Simulation summary

| Crystal | Symmetry | System | Theory | Remark | Surface energy γ [J/m²] |
|---|---|---|---|---|---|
| LuRe<sub>2</sub> | P6<sub>3</sub>/mmc, no. 194 | (10-10) face, 4.6 Å thick film | PET-OMat-S (machine-learned potential) | - | 2.32 |
| HfZrCS | R3m, no. 160 | (11-20) face, 6.7 Å thick film | DFT-r2SCAN | - | 2.42 |
| Cs<sub>2</sub>RbNbOF<sub>5</sub> | I4mm, no. 107 | (100) face, 6.6 Å thick film | DFT-r2SCAN | - | 0.27 |
| CsScS<sub>2</sub> | P6<sub>3</sub>/mmc, no. 194 | (11-20) face, 5.7 Å thick film | SOGGA | doubtful: it includes the strain energy of another functional's geometry | 0.56 |
| RuRh2Co | R-3m | (11-20) surface, 6.6 Å film | DFT-PBEsol | - | 2.88 |
| Pt<sub>5</sub>AgZn<sub>6</sub> | Cmmm, no. 65 | (010) face, 6.0 Å thick film | WC | doubtful: it includes the strain energy of another functional's geometry | 1.98 |
| Be<sub>2</sub>ZnTe<sub>3</sub> | Cc, no. 9 | (010) face, 6.1 Å thick film | MACE-MPA-0 (machine-learned potential) | - | 0.30 |
| Y6RuGa2 | P-62m | (10-10) surface, 13.4 Å film | DFT-HSE06 | doubtful: it includes the strain energy of another functional's geometry | 1.07 |
| Nb<sub>4</sub>GeSe<sub>8</sub> | F-43m, no. 216 | (001) face, 5.2 Å thick film | r2SCAN+SOC | doubtful: it includes the strain energy of another functional's geometry | 0.33 |
| Au3Ag3In2 | P3m1 | (11-20) surface, 5.9 Å film | WC | doubtful: it includes the strain energy of another functional's geometry | 1.03 |
| Ta<sub>2</sub>Mo<sub>3</sub> | P4/mmm, no. 123 | (110) face, 9.0 Å thick film | DFT (LDA) | doubtful: it includes the strain energy of another functional's geometry | 3.28 |
| RbMnP | P4/nmm | (101) surface, 14.5 Å film | DFT (LDA) | doubtful: it includes the strain energy of another functional's geometry | 0.78 |
| (110)-oriented RuNaRb2F6 surface | No. 225 | film thickness 9.0 Å | r2SCAN+D3(BJ) | doubtful: the reference from which the result counts may be unsound | 0.49 |
| Ir<sub>2</sub>Ni | Pnma, no. 62 | (001) face, 3.9 Å thick film | DFT-r2SCAN | - | 2.40 |
| MoRu<sub>6</sub> | C2/m, no. 12 | (100) face, 8.4 Å thick film | DFT-HSE06 | doubtful: it includes the strain energy of another functional's geometry | 3.14 |
| CaY2As2 | P4/mbm | (100) surface, 11.6 Å film | DFT-PBEsol | - | 1.45 |
| Ba<sub>4</sub>Zn<sub>2</sub>In | R-3m, no. 166 | (0001) face, 9.3 Å thick film | DFT-PBEsol | - | 0.29 |
| Ba3Sn2 | P43212 | (100) surface, 6.5 Å film | vdW-DF3-opt1 | doubtful: it includes the strain energy of another functional's geometry | 0.61 |
| PdAu<sub>6</sub>In<sub>2</sub> | C2/m, no. 12 | (010) face, 6.2 Å thick film | SevenNet-l3i5 (machine-learned potential) | - | 0.75 |
| YTaO4 | Pmn21 | (100) surface, 7.1 Å film | DFT-HSE06 | - | 0.83 |
| Ca<sub>5</sub>Au<sub>4</sub>Ge | P4/mmm, no. 123 | (110) face, 7.5 Å thick film | HISS | doubtful: it includes the strain energy of another functional's geometry | 0.63 |
| Cs2UO4 | I4/mmm | (100) surface, 4.4 Å film | HSEsol | doubtful: it includes the strain energy of another functional's geometry | 0.48 |
| La<sub>2</sub>NiAgZn | P2<sub>1</sub>/m, no. 11 | (001) face, 13.8 Å thick film | DFT-r2SCAN | - | 0.74 |
| TiVGe | Pnma, no. 62 | (100) face, 6.6 Å thick film | DFT-r2SCAN | doubtful: the cells may be in different spin or electronic states, so their differences needn't come from the stated change | 2.55 |
| YScIrZn | F-43m, no. 216 | (110) face, 9.5 Å thick film | r2SCAN+SOC | doubtful: it includes the strain energy of another functional's geometry | 1.21 |
| ScZrN<sub>2</sub> | R-3m, no. 166 | (11-20) face, 9.6 Å thick film | HSE12s | doubtful: it includes the strain energy of another functional's geometry | 3.14 |
| MgNb2Ir3 | P4/mmm | (110) surface, 8.3 Å film | DFT-PBEsol | - | 2.57 |
| SrAgBi | P6<sub>3</sub>mc, no. 186 | (11-20) face, 4.9 Å thick film | DFT-HSE06 | doubtful: it includes the strain energy of another functional's geometry | 0.65 |
| In<sub>2</sub>GaAl<sub>2</sub>Sb<sub>5</sub> | I-4m2, no. 119 | (100) face, 4.5 Å thick film | PBEsol+D3 | doubtful: it includes the strain energy of another functional's geometry | 0.60 |
| BaGa<sub>5</sub> | P6/mmm, no. 191 | (10-10) face, 7.9 Å thick film | BEEF-vdW | doubtful: it includes the strain energy of another functional's geometry | 0.47 |
| Ba5Mg4In4 | C2/m | (101) surface, 14.1 Å film | AM05 | doubtful: it includes the strain energy of another functional's geometry | 0.71 |
| MgLaAgSi<sub>2</sub> | I-4m2, no. 119 | (100) face, 4.2 Å thick film | DFT-PBEsol | - | 1.23 |